DFT results

With HSE06, we obtain for MgO5Pb2 in Cmcm, no. 63 a computed least direct gap of 1.76 eV and a computed band gap with spin-orbit coupling of 1.46 eV.